First-principles data

1. Sc2SbAsSTe5, atomically thin sheet: revTPSS (remark: doubtful: it includes the strain energy of another functional's geometry) energy of mixing from Sc2Sb2STe5 and Sc2As2STe5 as such sheets 7.536 meV/atom